Calculated properties

Mg₂Pb₅S₅Se₂ (No. 8), V(S) (q = 0) (site 3 of 5), pure-element reservoirs, 42-atom supercell by MS-B86bl (remark: doubtful: it includes the strain energy of another functional's geometry) → E_f 1.70 eV
(101)-oriented InGa₂Sn surface (No. 129), t_film = 4.1 Å by hybrid DFT (HSE06) → calculated electronic band gap 0.00 eV
NiRhF₆ (No. 148), Cu(Ni), 1 out of 4 by r2SCAN+rVV10 → total spin moment ms of the cell 11 μB, maximum atom-resolved spin moment 1.830 μB
TiPd₄Au₃ (No. 139), Hᵢ (q = 0), pure-element reservoirs, 32-atom supercell by DFT (r2SCAN) → E_f 0.40 eV
GaB₃N₃P (No. 156) by GLLB-SC → calculated electronic band gap 0.97 eV
ZnPSeS₂ (No. 12) by PET-OMAD-S+D3(BJ) (machine-learned potential) → bulk modulus B 43 GPa
Li₁₀ZnAgCu₂ (No. 5) by PET-OMat-S (machine-learned potential) → volume 15.5 A^3/atom
(112̄0)-oriented Ba₂TlPCl₂ surface (No. 187), t_film = 4.4 Å by DFT (LDA) → calculated smallest direct gap 0.450 eV
(112̄0)-oriented LiCaGaF₆ surface (No. 149), t_film = 5.1 Å by r2SCAN+D3(BJ)-ATM+SOC → surface energy per unit area 0.84 J m-2
(100)-oriented B19 MoRh surface, t_film = 13.1 Å by hybrid DFT (HSE06) → work function 4.56 eV
Mg₄Au₂Sn (No. 166) by hybrid DFT (HSE06) → mean density of states in a window of roughly ±0.2 eV centred on EF 0.288 states/eV per atom
Li₂MgZrSe₂S₂ (No. 10) by hybrid DFT (HSE06) (remark: doubtful: it includes the strain energy of another functional's geometry) → formation energy from the elements -1.52 eV atom⁻¹
Co₃NiMn₄ (No. 229) by RPA@PBEsol (remark: doubtful: it includes the strain energy of another functional's geometry) → E_mix (ref. NiMn and CoMn, both Pm3̄m) -8.082 meV/atom
W3MoS3Se5 (Pm), Sb substituting for Mo, 1 in 4 by r2SCAN+rVV10 → ΔE_sub 5.01 eV
WTeO₆ (No. 148) by RPA@r2SCAN → E_mix (ref. TeO₃ and WO₃, both R3̄c) -0.818 meV/atom
(110)-oriented Hf₆N₅ surface (No. 12), t_film = 13.7 Å by hybrid DFT (HSE06) → work function 3.55 eV